{"compound": "Mo→Al substitution (Mo in place of Al) at the Σ3 (111)[1-10] symmetric tilt GB in CsCl-structure RhAl", "system": "one solute atom per 0.61 nm²", "method": "r2SCAN", "remark": "not checked against measurements", "impurity segregation energy at the most favourable site with respect to a substitutional lattice site in bulk RhAl (negative = exothermic) [eV]": -0.27}